Simulation summary

formula & space group & theory & result \\
\hline
LaGaSe2 & C2 & r²SCAN+rVV10 & m$_e$* 0.35 mₑ \\
Al2SbP & P-4m2 & r²SCAN+rVV10 & bulk elastic modulus 71 GPa \\
Ba3Zn2Sn4 & C2/m & r²SCAN & E$_{form}$ -0.7 eV/atom \\
AlTi$_8$C$_4$ & I4/m, #87 & r²SCAN & Fermi-level DOS projected onto Ti 3d orbitals (per eV per Ti atom) 0.84; Fermi-level DOS projected onto Al 3p orbitals (per eV per Al atom) 0.14; Fermi-level DOS projected onto C 2p orbitals (per eV per C atom) 0.050 \\
AgPd$_4$Ca$_5$ & P4/mmm, #123 & r²SCAN & principal component of the electric field gradient at the silver site 0.81 ×10²¹ V/m²; silver electric field gradient (EFG) asymmetry parameter 0.00 \\
Al$_4$Ag$_9$Mg$_2$ & P$\bar{3}$m1, #164 & r²SCAN & Fermi-level DOS projected onto Ag 4d orbitals (per eV per Ag atom) 0.041; Fermi-level DOS projected onto Al 3p orbitals (per eV per Al atom) 0.42 \\
Cd$_2$SeO$_6$H$_2$ & C2/c, #15 & HSE06 & theoretical electronic band gap 3.9 eV \\
zirconium(IV) sulfide (ZrS$_2$) & I4/m, #87 & r²SCAN+rVV10 & effective mass of electrons in the (001) plane 5.7 mₑ; m$_e$* along c 0.35 mₑ \\
ZnCaSrSbAs & Cmc2$_1$, #36 & r²SCAN + SOC & r2SCAN band gap with spin-orbit coupling 0.63 eV \\
TlCu6O8Br & Fm-3m & r²SCAN & 450 nm reflectance 31 %; 550 nm reflectance 32 %; 633 nm reflectance 28 %; 650 nm reflectance 27 % \\
TiHfN$_2$ & P4/mmm, #123 & r²SCAN & average net Bader charge per Hf atom 2.14 e; average net Bader charge per Ti atom 1.74 e; average net Bader charge per N atom -1.94 e \\
Nb$_{15}$Ba$_2$O$_{32}$ & R$\bar{3}$, #148 & HSE06 & electron effective mass along the lightest direction 1.4 mₑ; m$_e$* (heaviest direction) 3.1 mₑ; electron DOS mass m$_{de}$ 2.4 mₑ; N$_C$ (300 K) 9.4e+19 cm⁻³; hole effective mass m$_h$* 1.1 mₑ; effective mass of holes m$_h$ along the lowest-mass direction 0.65 mₑ \\
C8H8N2O2S4Zn & P-1 & r²SCAN+rVV10 & stiffness matrix element C$_{11}$ 21.6 GPa; stiffness matrix element C$_{12}$ 4.2 GPa; stiffness matrix element C$_{13}$ 10.6 GPa; stiffness matrix element C$_{22}$ 19.8 GPa; stiffness matrix element C$_{23}$ 11.1 GPa; stiffness matrix element C$_{33}$ 33.3 GPa \\
La$_3$PSe$_2$ & Immm, #71 & r²SCAN+rVV10 & imaginary part of the interband dielectric function at 3 eV 4.0; imaginary part of the interband dielectric function at 5 eV 7.0 \\
marcasite iron ditelluride & Pnnm, #58 & r²SCAN & Fe 3d electron count per atom (filled states) 7.1; Fe 3d-band center vs. VBM (occupied states) -1.52 eV; Te 5s electron count per atom (filled states) 1.8; Te 5s-band center vs. VBM (occupied states) -12.05 eV; Te 5p electron count per atom (filled states) 4.1; Te 5p-band center vs. VBM (occupied states) -3.93 eV \\
C18H16Cl2N2O10 & P-1 & r²SCAN+rVV10 & minimum hydrogen–oxygen bond distance d$_{min}$ 1.01 angstrom; minimum carbon–hydrogen bond distance d$_{min}$ 1.08 angstrom; minimum oxygen–nitrogen bond distance d$_{min}$ 1.22 angstrom; minimum carbon–oxygen bond distance d$_{min}$ 1.23 angstrom; distance between nearest carbon atoms 1.38 angstrom; minimum carbon–chlorine bond distance d$_{min}$ 1.73 angstrom \\
Mg5Pd2 & Ibam & r²SCAN & Fermi-level DOS projected onto Pd 4d orbitals (per eV per Pd atom) 0.10 \\
NpNF & Pmmn, #59 & r²SCAN & conduction-band effective mass along b 7.5 mₑ; electron effective mass along a 21 mₑ; m$_e$* along c 25 mₑ \\
Li2CoW2O8 & P-1 & HSE06 & magnitude of the largest Co magnetic moment within atomic spheres 2.62 μB \\
Nb$_2$CeRb$_3$O$_8$ & P$\bar{3}$m1, #164 & r²SCAN+U & mean Rb Bader volume 26.4 Å³; mean Ce Bader volume 18.2 Å³; mean Nb Bader volume 11.8 Å³; mean O Bader volume 19.3 Å³ \\
Mo2O3 & R-3c & GW (G0W0@r²SCAN) & theoretical E$_g$ (direct) 1.98 eV; theoretical band gap including spin-orbit coupling 1.90 eV; Z$_{VBM}$ 0.72; Z$_{CBM}$ 0.71 \\
Pt$_4$IrRh$_3$ & I4/mmm, #139 & r²SCAN & N(E$_F$) 1.49 per eV per atom \\
ZrPdZn & Cmcm & r²SCAN & Zr 4d electron count per atom (filled states) 3.2; centroid of the occupied Zr 4d PDOS (E$_F$ = 0) -2.34 eV; Pd 4d electron count per atom (filled states) 9.2; centroid of the occupied Pd 4d PDOS (E$_F$ = 0) -4.07 eV; Zn 3d electron count per atom (filled states) 10; centroid of the occupied Zn 3d PDOS (E$_F$ = 0) -7.44 eV \\
CuRh$_2$La$_4$ & Cm, #8 & r²SCAN & mean La Bader volume 26.9 Å³; mean Rh Bader volume 29.0 Å³; mean Cu Bader volume 27.1 Å³ \\
NbTi$_3$Se$_8$ & R$\bar{3}$m, #166 & r²SCAN+rVV10 & E$_{form}$ -1.2 eV/atom \\
barium monosilicide (BaSi) & Cmcm, #63 & r²SCAN & bulk elastic modulus 35 GPa \\
AgNaP$_2$O$_6$ & C2/c, #15 & r²SCAN & principal component of the electric field gradient at the sodium site -1.54 ×10²¹ V/m²; sodium electric field gradient (EFG) asymmetry parameter 0.16; magnitude of e²qQ/h at the Na site 3.87 MHz; highest nuclear quadrupole resonance frequency of sodium 1.94 MHz; principal component of the electric field gradient at the silver site 6.52 ×10²¹ V/m²; silver electric field gradient (EFG) asymmetry parameter 0.37 \\
barium sulfite (BaSO$_3$) & P2$_1$/m, #11 & r²SCAN & volume 16 Å³ per atom \\
Sn$_2$Ag$_6$Ca & P4/mmm, #123 & r²SCAN & N(E$_F$) including spin-orbit coupling 0.27 per eV per atom \\
HfZrZn2Ga2 & P-3m1 & r²SCAN & theoretical electronic band gap 0.0 eV \\
GaMgYLa & F$\bar{4}$3m, #216 & r²SCAN & imaginary part of the interband dielectric function at 3 eV 15; imaginary part of the interband dielectric function at 5 eV 4.5 \\
La2RhBi4 & P-4m2 & r²SCAN+rVV10 & N(E$_F$) including spin-orbit coupling 0.76 per eV per atom \\